| Crystal | Symmetry | Case | Functional | Remark | Result | observed |
|---|---|---|---|---|---|---|
| Ga3AlAs4 | P-4m2 | - | PBE0+D4 | - | calculated minimum direct band gap 2.187 eV | Ga0.75Al0.25As (alloy, F-43m): band gap 1.81 eV (film, 300 K, direct, reflectivity) |
| CdMgS4Zn2 | P3m1 | -3% [0001] uniaxial strain | GGA-PBEsol | - | mean atomic volume 21.5 Å3/atom | - |
| O8P2Te | C2/m | - | r²SCAN | - | calculated minimum direct band gap 1.470 eV | - |
| As2Ga3P5Sb4 | R3m | - | PW91 | - | DOS within ~0.4 eV of E_F 0.280 states/eV per atom | - |
| GeMgO6SiZn | R3 | (0001)-plane biaxial strain: -1.5% | PET-OMat-S+D3(BJ) (machine-learned potential) | - | mean atomic volume 9.3 Å3/atom | - |
| Al2AsN | R3m | cell parameters taken from Al2NP | r2SCAN+rVV10 | - | DOS within ~0.2 eV of E_F 0.132 states/eV per atom | - |
| Co3CuTaW | R3m | +1% equibiaxial strain in (0001), other strain components zero | GGA-PBEsol | - | DOS within ~0.2 eV of E_F 1.302 states/eV per atom | - |
| GeO2Zn | Cmc2_1 | - | GW (G0W0@PBE) | - | calculated minimum direct band gap 2.938 eV | - |
| I2LaPPb | P-6m2 | - | r²SCAN | doubtful: it includes the strain energy of another functional's geometry | E_form -0.75 eV per atom | - |
| Al2PSb | R3m | P = 8 GPa | LDA | - | mean atomic volume 21.8 Å3/atom | - |
| CdSe2Zn | R3m | - | WC | - | mean atomic volume 25.1 Å3/atom | - |
| ScGaN2 | P3m1 | - | GLLB-SC | doubtful | hole effective mass (harmonic mean over directions) 2.462 m₀ | - |